Simulation summary

Formula	Case	Theory	Hirshfeld charge on the Ta atom [e]	Hirshfeld charge on the O atom [e]	Hirshfeld charge on each Cl atom [e]
gaseous TaOCl3	name: trichlorooxotantalum	ωB97X-D3(BJ)	0.71	-0.35	-0.12